1. RbYbO2 (R-3m), F substituting for O, 1 in 14: r2SCAN (remark: doubtful) density of states N(E) averaged over approximately E_F ± 0.4 eV 2.473 states/eV per atom
2. Ga2InP2Sb (Cm): PBEsol+D3 theoretical band gap 0.36 eV
3. Hf5ZrN4O6 (Cm): MACE-MPA-0 (machine-learned potential) heat of formation -2.85 eV atom⁻¹
4. paraelectric Al2BaO4: HSE06 heat of formation -3.17 eV atom⁻¹ [lab value: Al2BaO4 (P63): formation enthalpy = -2327.6 kJ/mol (298 K)]
5. ScFrSe2 (P63/mmc), Bi-for-Se substitution, substituted fraction x = 1/16: HSE06 (remark: doubtful) net spin magnetic moment per cell 0.000 μ_B, maximum local spin moment 0.000 μ_B
6. AlNb2Sc (P4/mmm), Zr-for-Sc substitution, substituted fraction x = 1/8: r2SCAN density of states N(E) averaged over approximately E_F ± 0.4 eV 0.819 states/eV per atom
7. GaAl3As3Sb (P3m1), (11-20) surface, 8.2 Å film: PBEsol EA 3.96 eV
8. Au3Pd9La6Si2Sb10 (C222), two dopants in close proximity: HSE06 (remark: doubtful: it includes the strain energy of another functional's geometry) pair interaction energy E_int (negative values indicate attraction) -0.351 eV
9. ZrBaO3 (I4/mcm), Y-for-Zr substitution, substituted fraction x = 1/8: r2SCAN lattice parameter along the a axis 5.973 Å, c-axis lattice parameter 8.478 Å, ⟨d⟩ from the doped site to its 6 NNs 2.214 Å, lattice volume change on a per-atom basis 1.739 %
10. InTi3O (Cmcm): optB88-vdW density of states N(E) averaged over approximately E_F ± 0.4 eV 0.672 states/eV per atom
11. BeCdHgS3 (P3m1), neutral S vacancy (next to 3 Cd and 1 Hg), 24-atom cell, from the pure elements: PET-OMat-S+D3(BJ) (machine-learned potential) defect formation energy 1.53 eV
12. W3TaS7Se (Pm), neutral antisite Se on the S sublattice (site 2 of 7), relative to the pure elements, supercell of 24 atoms: r2SCAN+SOC (remark: doubtful: it includes the strain energy of another functional's geometry) defect formation energy 0.48 eV
13. GaAl3PSb3 (Amm2): PBEsol theoretical largest gap near E_F 0.222 eV, theoretical highest occupied to lowest unoccupied eigenvalue gap 0.222 eV
14. PdPt3Ca2Ge4 (P-4m2), neutral antisite Pd on the Pt sublattice (4-fold site), 30-atom host supercell: HSE06 density of states N(E) averaged over approximately E_F ± 0.4 eV 0.359 states/eV per atom
15. Ga2Ca2Sr (I4/mmm), (100) surface plane, 7.3 Å thick: PBEsol WF 2.92 eV
16. NiB (Cmcm), (001) surface, 7.4 Å film: r2SCAN density of states N(E) averaged over approximately E_F ± 0.2 eV 0.323 states/eV per atom